crystal; symmetry; case; method; ¹⁷O quadrupole coupling constant [MHz]; Voronoi atomic spin population ρ [electrons]
quartz (silicon(IV) oxide); P3₂21, no. 154; Si-site Os, charge +1, spin 1/2, about C2 symmetry, nucleus: O with 2 Si at 1.60 to 1.63 Å, 3.47 Å from the atom with the most spin, mean of 2 alike; r²SCAN on HSE06 geometries; -5.12; 0.001
baddeleyite-type hafnium(IV) oxide; -; Hf-site Ru, charge +2, spin 1, about C1 symmetry, nucleus: O with 1 Ru at 2.02 Å and 3 Hf at 2.19 to 2.31 Å, 2.02 Å from the atom with the most spin; r²SCAN on HSE06 geometries; -6.40; 0.056